First-principles data

When P_Si in FeSi-type RuSi in P2_13 is calculated with HSE, the shortest P–Ru bond length, q = 0 is 2.30 angstrom and the Δr(P) from the lattice site, q = 0 is 0.06 angstrom.